Simulation summary

Task: estimate the DFT-PBEsol result for a neutral Ta vacancy in TaTiCN (P4/mmm) (32-atom cell, from the pure elements) (remark: doubtful: it includes the strain energy of another functional's geometry).
Answer: formation energy 3.16 eV

Task: estimate the DFT-PBEsol result for Al5P3As2 (Imm2).
Answer: a-axis lattice constant 3.929 Å, unit cell dimension b 19.63 Å, cell parameter along the c axis 5.550 Å, crystallographic density Dx 2.930 g cm⁻³, mean nearest-neighbour distance 2.387 Å and average distance from P to its 4 nearest neighbors 2.378 Å

Task: estimate the revTPSS result for a sheet of Zr2Se3S (Cm, #8) (1-layer-thick film).
Answer: E_vac − E_CBM 5.29 eV

Q: What does DFT-PBEsol give for phosphorus on the germanium site in Si4GeC3 (P-43m, #215) (substituted fraction x = 1/4)?
A: The density of states within about 0.4 eV of the Fermi energy is 0.051 states/eV per atom.